First-principles data

crystal & case & theory & result \\
\hline
transition state for the gas-phase protolysis reaction TiBr$_4$ + HCl → TiBr$_3$Cl + HBr & singlet path & ωB97X-D3(BJ) & forming H–Br bond length 1.68 Å; Mayer bond order of the developing hydrogen–bromine bond 0.46 \\
the transition state of the gas-phase protolysis ScBr3 + HCOOH → Sc(HCOO)Br2 + HBr & singlet path & ωB97X-D3(BJ) & forming H–Br bond length 1.50 Å; Mayer bond order of the developing hydrogen–bromine bond 0.79 \\
transition state for the gas-phase protolysis reaction TaBr$_5$ + CH$_3$OH → Ta(CH$_3$O)Br$_4$ + HBr & singlet path & ωB97X-D3(BJ) & forming H–Br bond length 1.55 Å; Mayer bond order of the developing hydrogen–bromine bond 0.71 \\
prereaction complex for MoO$_2$Br$_2$(g) + HOSiH$_2$OSiH$_2$OH(g) → MoO$_2$(OSiH$_2$OSiH$_2$OH)Br(g) + HBr(g) & singlet; second reactant: a molecular model of a pair of neighbouring silanols; surface modeled: silica & ωB97X-D3(BJ) & distance between the H and Br atoms that become bonded in the reaction 2.59 Å; Mayer bond order for the hydrogen–bromine bond established in the course of the reaction 0.03 \\